DFT (PBEsol) predicts that Ti2Pt2S5O3 (Cm) has a volume of 15.2 Å³/atom.
DFT-LDA predicts that CS5Y5 (C2/m, monoclinic) has a volume of 20.6 Å³/atom.